Computed values

Ru₆TiSi₅ (space group Cmmm, no. 65) by DFT-r2SCAN → ⟨V_Bader⟩(Ti) 8.3 Å³, ⟨V_Bader⟩(Ru) 15.5 Å³, ⟨V_Bader⟩(Si) 10.1 Å³
Mo₃SeBr₇ (space group P3m1, no. 156) by r2SCAN+U+rVV10 → ⟨V_Bader⟩(Mo) 15.6 Å³, ⟨V_Bader⟩(Se) 30.4 Å³, ⟨V_Bader⟩(Br) 33.1 Å³
Sn₃GaSr₃ (space group C2/m, no. 12) by DFT-r2SCAN → ⟨V_Bader⟩(Sr) 22.1 Å³, ⟨V_Bader⟩(Ga) 26.6 Å³, ⟨V_Bader⟩(Sn) 42.9 Å³
Ti5W (space group P-62m) by DFT-r2SCAN → ⟨V_Bader⟩(Ti) 14.0 Å³, ⟨V_Bader⟩(W) 32.0 Å³
CrGdF₆ (space group R3̄, no. 148) by r2SCAN+U → ⟨V_Bader⟩(Gd) 15.0 Å³, ⟨V_Bader⟩(Cr) 7.4 Å³, ⟨V_Bader⟩(F) 16.1 Å³
Cu₃Ca₂As₄ (space group Ibam, no. 72) by DFT-r2SCAN → ⟨V_Bader⟩(Ca) 13.6 Å³, ⟨V_Bader⟩(Cu) 14.3 Å³, ⟨V_Bader⟩(As) 24.7 Å³
LiTl2HgBr5 (space group Cmc21) by r2SCAN+rVV10 → ⟨V_Bader⟩(Li) 3.8 Å³, ⟨V_Bader⟩(Tl) 30.6 Å³, ⟨V_Bader⟩(Hg) 21.5 Å³, ⟨V_Bader⟩(Br) 36.2 Å³
MnHgTeO₆ (space group P312, no. 149) by r2SCAN+U → ⟨V_Bader⟩(Hg) 17.9 Å³, ⟨V_Bader⟩(Mn) 6.7 Å³, ⟨V_Bader⟩(Te) 8.6 Å³, ⟨V_Bader⟩(O) 13.0 Å³
AuPd₆Fe (space group P4/mmm, no. 123) by DFT-r2SCAN → ⟨V_Bader⟩(Fe) 10.6 Å³, ⟨V_Bader⟩(Pd) 15.3 Å³, ⟨V_Bader⟩(Au) 17.4 Å³
NaMn3(HPO4)2(PO4) (space group C2/c) by r2SCAN+U → ⟨V_Bader⟩(Na) 8.6 Å³, ⟨V_Bader⟩(Mn) 10.2 Å³, ⟨V_Bader⟩(H) 1.3 Å³, ⟨V_Bader⟩(P) 2.8 Å³, ⟨V_Bader⟩(O) 14.9 Å³
Ta5Nb4V (space group P4/mmm) by DFT-r2SCAN → ⟨V_Bader⟩(Ta) 19.0 Å³, ⟨V_Bader⟩(Nb) 17.2 Å³, ⟨V_Bader⟩(V) 13.3 Å³
CoNa₃Cl₆ (space group P1̄, no. 2) by r2SCAN+U → ⟨V_Bader⟩(Na) 9.6 Å³, ⟨V_Bader⟩(Co) 9.4 Å³, ⟨V_Bader⟩(Cl) 33.1 Å³
ScBaBS₄ (space group P2₁/m, no. 11) by DFT-r2SCAN → ⟨V_Bader⟩(Ba) 26.1 Å³, ⟨V_Bader⟩(Sc) 10.6 Å³, ⟨V_Bader⟩(B) 3.6 Å³, ⟨V_Bader⟩(S) 26.8 Å³
In₂CaCl₆ (space group C2/c, no. 15) by r2SCAN+rVV10 → ⟨V_Bader⟩(Ca) 13.4 Å³, ⟨V_Bader⟩(In) 22.2 Å³, ⟨V_Bader⟩(Cl) 34.0 Å³
NpAg₆Cl₁₂ (space group R3̄, no. 148) by r2SCAN+U → ⟨V_Bader⟩(Ag) 19.9 Å³, ⟨V_Bader⟩(Np) 18.4 Å³, ⟨V_Bader⟩(Cl) 28.4 Å³
CrMgB₁₄ (space group Imma, no. 74) by DFT-r2SCAN → ⟨V_Bader⟩(Mg) 5.7 Å³, ⟨V_Bader⟩(Cr) 8.3 Å³, ⟨V_Bader⟩(B) 7.8 Å³